hexagonal CsTi$_{24}$Ta$_6$Ga$_9$C$_{18}$O$_6$ in #189 / r2SCAN meta-GGA / cell volume per atom 13.3 Å³ per atom
KCu2PaSe4 in C2/m, (001) surface / r2SCAN meta-GGA / γ$_{surf}$ 0.17 J/m^2